First-principles data

With HSE06-D3//r2SCAN+rVV10, we obtain for SiI4 adsorbed on α-quartz SiO2(0001) with 9.7 geminal silanols per nm² (coverage 0.70 per nm², intact) (remark: the same calculation in r2SCAN+rVV10 missed its lab check) an adsorbate binding energy Eb (more negative = stronger binding) of -0.71 eV.